First-principles data

r2SCAN+rVV10 gives the band of the Si-H stretch of SiH bonded to three Si (mixed with the As-H stretch of AsH2 bonded to Ge; 2 modes per cell) at the reacting site after the step AsH3(g) → AsH2* + H* (at two bonded surface atoms (bare Ge and bare Ge)) on Si(110) covered with hydrogen except at the reacting site (1.3 nm² cell) (remark: the product may have lower forms) an intensity-weighted band centre (harmonic) of 2165 cm-1, an anharmonic frequency (Morse estimate) of 2087 cm-1 and a harmonic wavenumber with deuterium substituted for hydrogen of 1556 cm-1.
rev-vdW-DF2 predicts that the band of the antisymmetric C-H stretch of CH2 bonded to C and Si (mixed with the antisymmetric C-H stretch of CH2 bonded to two C; one mode per cell) at the reacting site after the step O-H* + Si(nPr)Cl3 → O-Si(nPr)Cl2* + HCl on hydroxylated m-HfO$_2$($\bar{1}$11) with 2.3 terminal and 2.3 bridging OH groups per nm² (1.3 nm² cell) (remark: such values missed their lab check in r2SCAN+rVV10; the product may have lower forms) has a harmonic normal-mode frequency of 2976 cm-1.
RPBE at r2SCAN's lattice predicts that the $\mathrm{Li_{Ga}}$ defect in hexagonal GaN (charge -2, C3v symmetry, local vibrational mode: the 2nd highest of 7, mostly of atoms other than the defect's Li) (remark: may lie within the host's longitudinal optical band) has a mode frequency (harmonic) of 730 cm-1.
r2SCAN+rVV10 predicts that the band of the rock of CH2 bonded to C and N (mixed with the rock of CH3 bonded to C; one mode per cell) at the reacting site after the step N-H* + Hf(NEtMe)4 → N-Hf(NEtMe)3* + HNEtMe on β-Si3N4(0001) with 6.0 NH2 and 6.0 NH per nm² (1.5 nm² cell) (remark: such values missed their lab check in r2SCAN+rVV10; the product may have lower forms) has a harmonic normal-mode frequency of 803 cm-1 and a harmonic wavenumber with deuterium substituted for hydrogen of 589 cm-1.
rev-vdW-DF2 gives the band of the antisymmetric deformation of CH3 bonded to Hf (2 modes per cell) at the reacting site after the step O-H* + Hf(MeCp)2Me(OMe) → O-Hf(MeCp)2Me* + MeOH on α-cristobalite SiO2(101) with 4.9 single silanols per nm² (1.6 nm² cell) (remark: such values missed their lab check in r2SCAN+rVV10; the product may have lower forms) an intensity-weighted band centre (harmonic) of 1406 cm-1.
rev-vdW-DF2 gives the band of the bend of OH bonded to Mo (one mode per cell) at the reacting site after the step O-MoCl4* + H2O → O-MoCl3(OH)* + HCl (earlier: MoCl5 binds at O-H and loses Cl as HCl) on hydroxylated (0001) surface of α-Al$_2$O$_3$ at a bridging OH coverage of 15.3 nm⁻² (1.4 nm² cell) (remark: such values missed their lab check in r2SCAN+rVV10; the product may have lower forms) a harmonic normal-mode frequency of 871 cm-1.
PBEsol predicts that the band of the in-plane vibration of H bonded to three Ru (2 modes per cell) at the reacting site after the step Pt(MeCp)Me3 → C9H15Pt* + H* (Pt(MeCp)Me3 dissociates at a C-H bond of the ring's methyl) on bare Ru(0001) (1.0 nm² cell) (remark: such values missed their lab check in r2SCAN+rVV10; the product may have lower forms) has an intensity-weighted band centre (harmonic) of 759 cm-1.
RPBE at r2SCAN's lattice predicts that Al on Zn's site in wurtzite ZnO (space group P63mc) (charge +1, C3v symmetry, local vibrational mode: the highest of 5, 2-fold degenerate) (remark: its lab check passed, but had no case like this) has a mode frequency (harmonic) of 697 cm-1.
r2SCAN+rVV10 predicts that the band of the umbrella of CH3 bonded to N (4 modes per cell) at the reacting site after the step Hf(NEtMe)4 → Hf(NEtMe)3* + NEtMe* on bare Ge(100), with buckled dimers (p(2×2)) (1.3 nm² cell) (remark: the product may have lower forms) has an intensity-weighted band centre (harmonic) of 1422 cm-1.
r2SCAN+rVV10 predicts that the band of the bend of OH bonded to two Zn (mixed with the bend of OH bonded to Ga; bend of OH bonded to Al and Zn; the higher in wavenumber of 2 such; one mode per cell) at the reacting site after the step O-AlCl2* + H2O → O-AlCl(OH)* + HCl (earlier: AlCl3 monomer binds at O-H and loses Cl as HCl) on amorphous InGaZnO$_4$ surface carrying 6.9 × 10¹⁴ OH/cm² (1.2 nm² cell) (remark: such values missed their lab check in r2SCAN+rVV10; one small patch, and a learned potential made the glass; noisy force constants; the product may have lower forms) has a harmonic normal-mode frequency of 851 cm-1.
r²SCAN predicts that the $\mathrm{O_{i}}$–$\mathrm{W_{In}}$ complex in bixbyite In$_2$O$_3$ (charge +3, C1 symmetry, further mode above the host's phonon bands: the highest of 3, largest on an O with 1 W, 3 In and 6 O as neighbours) has a mode frequency (harmonic) of 758 cm-1.
RPBE at r2SCAN's lattice predicts that Al on Y's site next to F on O's site in cubic Y2O3 (space group Ia-3) (charge +1, C1 symmetry, local vibrational mode: the only one, mainly a stretch of O-Al) (remark: its lab check passed, but had no case like this; may lie within the host's longitudinal optical band) has a mode frequency (harmonic) of 641 cm-1.
rev-vdW-DF2 predicts that the band of the C-H stretch of CH3 bonded to C (the lower in wavenumber of 2 such; one mode per cell) at the reacting site after the step Pt(MeCp)Me3 → Pt(MeCp)Me2* + Me* on adsorbate-free Ir(111) (1.0 nm² cell) (remark: such values missed their lab check in r2SCAN+rVV10; other bonds also changed, which the equation doesn't show; the product may have lower forms) has a harmonic normal-mode frequency of 2742 cm-1.
RPBE at r2SCAN's lattice predicts that the $\mathrm{H_{i}}$–$\mathrm{C_{N}}$ complex in cubic BN (space group No. 216) (charge 0, Cs symmetry, local vibrational mode: the highest of 2, mainly a stretch of C-H) has a mode frequency (harmonic) of 3103 cm-1.
r²SCAN predicts that Y on Al's site next to interstitial H in wurtzite AlN (space group P63mc) (charge +1, Cs symmetry, local vibrational mode: the highest of 4, mainly a stretch of N-H) has a mode frequency (harmonic) of 3349 cm-1, a harmonic frequency with the defect's H replaced by D of 2444 cm-1 and a harmonic frequency ω with nitrogen-15 substituted for one nitrogen-14 atom at a distance of 1.02 Å from the defect's hydrogen of 3342 cm-1.
r²SCAN predicts that Mg on Si's site next to Ti on Si's site in 4H-SiC (space group P63mc) (4H polytype, charge 0, C1 symmetry, local vibrational mode: the 3rd highest of 4, mostly of atoms other than the defect's Mg, in a phonon gap) (remark: its lab check passed, but had no case like this; the ground state's spin is unsure) has a mode frequency (harmonic) of 659 cm-1, a vibrational frequency in the harmonic approximation with magnesium-26 rather than magnesium-24 in the defect center of 658 cm-1 and a harmonic vibrational frequency with carbon-13 substituted for carbon-12 at a neighbouring site 2.12 Å from the defect's magnesium atom of 644 cm-1.
RPBE at r2SCAN's lattice predicts that the $\mathrm{Si_{La}}$–$\mathrm{N_{O}}$ complex in hexagonal La$_2$O$_3$ (space group No. 164) (charge +3, at a 4-fold site of O, C1 symmetry, local vibrational mode: the 3rd highest of 5, mainly a stretch of O-Si) (remark: its lab check passed, but had no case like this) has a mode frequency (harmonic) of 829 cm-1.
PBEsol predicts that the band of the in-plane vibration of H bonded to three Mo (mixed with the up-and-down vibration of H bonded to three Mo; the higher in wavenumber of 2 such; one mode per cell) at the reacting site after the step Et* → CH2=CH2* + H* (earlier: Et is adsorbed alone) on adsorbate-free Mo(110) (1.1 nm² cell) (remark: such values missed their lab check in r2SCAN+rVV10; the product may have lower forms) has a harmonic normal-mode frequency of 866 cm-1.